Computed values

Task: estimate the hybrid DFT (HSE06) result for V_Ge^{×} in NaGaGeO4 [I-4] (35-atom cell).
Answer: average outward displacement of the defect's nearest neighbors 0.201 Å and displacement d_max of the most displaced host atom 0.444 Å

Task: estimate the DFT (r2SCAN) result for V_Sn^{×} (site 3 of 3) in LaTa6Sn6 [P6/mmm] (26-atom cell).
Answer: average outward displacement of the defect's nearest neighbors 0.029 Å and displacement d_max of the most displaced host atom 0.270 Å

Task: estimate the DFT (r2SCAN) result for V_Ba^{×} in BaSr2S3 [P-3m1] (24-atom cell).
Answer: average outward displacement of the defect's nearest neighbors 0.131 Å and displacement d_max of the most displaced host atom 0.132 Å

Q: What does DFT (r2SCAN) give for V_Cu^{×} (next to 8 Au and 6 Cu) in Au5Cu4Al [P4/mmm] (40-atom cell)?
A: The average outward displacement of the defect's nearest neighbors is -0.035 Å and the displacement d_max of the most displaced host atom is 0.137 Å.

Task: estimate the DFT (r2SCAN) result for Ag_Cu^{×} in Sr2AgCuAs2 [P-6m2] (24-atom cell).
Answer: average outward displacement of the defect's nearest neighbors 0.102 Å and displacement d_max of the most displaced host atom 0.102 Å

Q: What does DFT (r2SCAN) give for Y_Pd^{×} (4-fold site) in YPd6Ga4 [P-6m2] (33-atom cell)?
A: The average outward displacement of the defect's nearest neighbors is 0.243 Å and the displacement d_max of the most displaced host atom is 0.282 Å.

Task: estimate the DFT (r2SCAN) result for a neutral Ge vacancy in Rb2ZnGe [Cmcm] (32-atom cell).
Answer: average outward displacement of the defect's nearest neighbors -0.132 Å and displacement d_max of the most displaced host atom 0.414 Å

Task: estimate the DFT (r2SCAN) result for V_Mg^{×} in KNaMg2Bi2 [P4mm] (24-atom cell).
Answer: average outward displacement of the defect's nearest neighbors 0.000 Å and displacement d_max of the most displaced host atom 0.139 Å

Task: estimate the DFT (r2SCAN) result for a neutral Ag vacancy in Au2Ag [Cmcm] (36-atom cell).
Answer: average outward displacement of the defect's nearest neighbors -0.050 Å and displacement d_max of the most displaced host atom 0.088 Å

Q: What does DFT (r2SCAN) give for V_Cd^{×} (site 2 of 4) in ordered Cd0.875Zn0.125S [Imm2] (32-atom cell)?
A: The average outward displacement of the defect's nearest neighbors is 0.211 Å and the displacement d_max of the most displaced host atom is 0.405 Å.

Q: What does DFT (r2SCAN) give for V_As^{×} (site 1 of 5) in B6As5Sb [Pm] (48-atom cell)?
A: The average outward displacement of the defect's nearest neighbors is 0.163 Å and the displacement d_max of the most displaced host atom is 0.246 Å.

Q: What does DFT (r2SCAN) give for Al_Ti^{×} in TiRuNiAl [F-43m] (32-atom cell)?
A: The average outward displacement of the defect's nearest neighbors is -0.018 Å and the displacement d_max of the most displaced host atom is 0.027 Å.

Q: What does DFT (r2SCAN) give for a neutral Mg-on-Pd antisite (next to 6 Au, 2 Mg and 4 Pd) in Mg2Pd5Au5 [C2/m] (36-atom cell)?
A: The average outward displacement of the defect's nearest neighbors is 0.003 Å and the displacement d_max of the most displaced host atom is 0.096 Å.

Q: What does DFT (PBEsol) give for V_Ag^{×} in AgSn5 [Fmmm] (24-atom cell) (remark: doubtful: the result may have an error that comes from the set-up or the analysis)?
A: The average outward displacement of the defect's nearest neighbors is -0.179 Å.

Q: What does DFT (PBEsol) give for V_Ga^{×} in Na2Ga2SSe3 [C2] (48-atom cell)?
A: The average outward displacement of the defect's nearest neighbors is -0.257 Å and the displacement d_max of the most displaced host atom is 1.687 Å.

Q: What does DFT (r2SCAN) give for a neutral Se vacancy (next to 4 Pb and 2 Sn) in PbSnSeTe [Pmm2] (32-atom cell)?
A: The average outward displacement of the defect's nearest neighbors is -0.106 Å and the displacement d_max of the most displaced host atom is 0.557 Å.